DFT results

r2SCAN run on RbCoH4 (C2/m) finished: theoretical lowest direct bandgap = 0.55 eV
HSE06 run on C8H8N2O4 (P-1) finished: theoretical lowest direct bandgap = 3.02 eV, theoretical Eg (with SOC) = 3.01 eV
HSE06 run on GaC4N2H4I3 (P-1) finished: theoretical lowest direct bandgap = 3.32 eV, theoretical Eg (with SOC) = 3.14 eV, theoretical direct gap Eg,dir with spin-orbit coupling included = 3.15 eV
r2SCAN run on Rb2TlInO4 (P2/m) finished: theoretical lowest direct bandgap = 1.89 eV, theoretical Eg (with SOC) = 1.67 eV
HSE06 run on tetragonal Fr2Po4RbTa (#121) finished: theoretical lowest direct bandgap = 1.83 eV, theoretical Eg (with SOC) = 1.34 eV, theoretical direct gap Eg,dir with spin-orbit coupling included = 1.34 eV
r²SCAN+U run on triclinic GaO5V2 (#2) finished: theoretical lowest direct bandgap = 0.12 eV
HSE06 run on K2ZrI6 (R-3) finished: theoretical lowest direct bandgap = 2.73 eV, theoretical Eg (with SOC) = 2.41 eV, theoretical direct gap Eg,dir with spin-orbit coupling included = 2.41 eV
HSE06 run on cubic Cs2I6MgSr (#225) finished: theoretical lowest direct bandgap = 4.01 eV, theoretical Eg (with SOC) = 3.78 eV, theoretical direct gap Eg,dir with spin-orbit coupling included = 3.78 eV
HSE06 run on rhombohedral Ba4Ir3O12Zn (#166) finished: theoretical lowest direct bandgap = 0.81 eV
HSE06 run on monoclinic F5NaW (#15) finished: theoretical lowest direct bandgap = 2.62 eV
HSE06 run on trigonal Cu2Mn2Sb4Sr3 (#164) finished: theoretical lowest direct bandgap = 1.42 eV
r²SCAN+rVV10 run on monoclinic C13H16O3 (#4) finished: theoretical lowest direct bandgap = 4.68 eV